Calculated properties

Task: estimate the PBEsol result for Mo₅Si₃ (I4/mcm) (structure type W₅Si₃, shear plane (110), shear direction [11̄1], other σij = 0).
Answer: Cauchy shear stress at 21% shear strain 19.0 GPa, Cauchy shear stress at 23.3% shear strain 19.5 GPa, Cauchy shear stress at 24.5% shear strain 19.4 GPa and Cauchy shear stress at 25.4% shear strain 19.1 GPa

Task: estimate the PBEsol result for Al₃Sc (Pm3̄m) (L12 structure, shear along [112̄] on (111) at a constant pressure of 4 GPa, other stresses relaxed, stress and strain taken relative to the hydrostatic state).
Answer: Cauchy shear stress at 1.4% shear strain 1.21 GPa, Cauchy shear stress at 3.5% shear strain 2.91 GPa, Cauchy shear stress at 7% shear strain 5.26 GPa, Cauchy shear stress at 10.5% shear strain 6.79 GPa, Cauchy shear stress at 12.2% shear strain 7.18 GPa and Cauchy shear stress at 14% shear strain 7.32 GPa

Q: What does r²SCAN give for an ordered alloy with P substituting for 1 of 16 Ge atoms in Ge (Fd3̄m) (cell formula Ge₁₅P, SG F4̄3m, charge 0, shear plane (111), shear direction [112̄], other σij = 0)?
A: The Cauchy shear stress at 21% shear strain is 4.74 GPa, the Cauchy shear stress at 24.5% shear strain is 5.18 GPa, the Cauchy shear stress at 28% shear strain is 5.41 GPa, the Cauchy shear stress at 31.5% shear strain is 5.44 GPa, the Cauchy shear stress at 35% shear strain is 5.54 GPa and the Cauchy shear stress at 38.5% shear strain is 5.66 GPa.

Q: What does RPBE give for AlNi₃ (Pm3̄m) (L1₂, (111) plane, [11̄0] shear direction, other stresses zero)?
A: The Cauchy shear stress at 14% shear strain is 4.78 GPa, the Cauchy shear stress at 14.9% shear strain is 4.71 GPa, the Cauchy shear stress at 15.8% shear strain is 4.59 GPa and the Cauchy shear stress at 17.5% shear strain is 4.27 GPa.

Task: estimate the RPBE result for NiAl3 (Pnma) (cementite-type structure, axes c < a < b, in shear on (110) along [001], other stresses relaxed) (remark: past the peak, where the crystal may have given way).
Answer: Cauchy shear stress at 14% shear strain 4.22 GPa

Q: What does PBEsol give for ZrO2 (Pca21) (polar orthorhombic structure, axes b < c < a, in shear on (110) along [001], other stresses relaxed) (remark: past the peak, where the crystal may have given way)?
A: The Cauchy shear stress at 9.2% shear strain is 5.81 GPa.

Q: What does PBEsol give for Al₃Nb (I4/mmm) (D0₂₂, ideal shear in the (010)[100] system, relaxed (other stresses zero))?
A: The Cauchy shear stress at 1.4% shear strain is 2.01 GPa, the Cauchy shear stress at 3.5% shear strain is 4.99 GPa, the Cauchy shear stress at 7% shear strain is 9.77 GPa, the Cauchy shear stress at 10.5% shear strain is 14.1 GPa, the Cauchy shear stress at 14% shear strain is 17.9 GPa and the Cauchy shear stress at 17.5% shear strain is 21.1 GPa.

Q: What does r²SCAN give for AlN (F4̄3m) (under (111)[1̄1̄2] shear, all other stress components relaxed)?
A: The Cauchy shear stress at 1.4% shear strain is 1.35 GPa, the Cauchy shear stress at 3.5% shear strain is 3.57 GPa, the Cauchy shear stress at 7% shear strain is 7.69 GPa, the Cauchy shear stress at 10.5% shear strain is 12.3 GPa, the Cauchy shear stress at 14% shear strain is 17.2 GPa and the Cauchy shear stress at 17.5% shear strain is 22.2 GPa.

Q: What does PBEsol give for CeO₂ (Fm3̄m) (CaF2-type, under pure shear stress on (001) along [100])?
A: The Cauchy shear stress at 21% shear strain is 11.9 GPa and the Cauchy shear stress at 24.5% shear strain is 13.6 GPa.